Calculated properties

Formula & Functional & Result \\
\hline
InAlAs (In content 25%)/InGaP (In content 81.25%) on a (001) InP substrate & HSE06 with spin–orbit coupling & electron barrier from the first layer into the second -0.444 eV; hole barrier from the first layer into the second 0.059 eV; calculated first layer's gap 1.753 eV; calculated second layer's gap 1.368 eV \\
monoclinic Al2O3(100)/hexagonal WSe2(0001) heterojunction & r2SCAN+rVV10 with HSE06 band edges & valence offset (film less substrate) -2.72 eV; conduction offset (film less substrate) 2.51 eV \\